Simulation summary

Formula  Space group  Functional  V/N [Å³ per atom]
NbOBr2  C2  r2SCAN+D3(BJ)  23